DFT results

At the PBEsol level, sulvanite Cu3NbS4 (P-43m) (+2% uniaxial strain along [001], other dimensions held) shows a lowest zone-centre optic mode frequency (negative when imaginary) of 89.62 cm^-1.

According to PET-OMat-S (machine-learned potential), ZnSiS3 (R3c) has a lowest zone-centre optic mode frequency (negative when imaginary) of 75.81 cm^-1.

According to PBEsol, MgB2Si2 (Pnnm) has a lowest zone-centre optic mode frequency (negative when imaginary) of 123.9 cm^-1.

At the EAM (force field) level, fluorite-type Al2Cu (Fm-3m) (ε_biax = -2% in the (001) plane) shows a lowest zone-centre optic mode frequency (negative when imaginary) of 322.2 cm^-1.

According to GFN1-xTB (tight binding), 2H-WSe2 (-3.6% axial strain in the [0001] direction) has a lowest zone-centre optic mode frequency (negative when imaginary) of 31.24 cm^-1.

According to rigid-ion Morse (force field), GeSiO4 (Pmn21) (+3% shear deformation between [001] and [100]) has a lowest zone-centre optic mode frequency (negative when imaginary) of 150.8 cm^-1.

At the PBEsol level, GaP (P63mc) (same cell size and shape as GaAs) shows a lowest zone-centre optic mode frequency (negative when imaginary) of 82.33 cm^-1.

According to PBEsol, AgAlO2 (P63/mmc) has a lowest zone-centre optic mode frequency (negative when imaginary) of 48.60 cm^-1, an average ε_∞ of 5.947, a mean long-wavelength refractive index of 2.438 and a n_e − n_o of -0.170.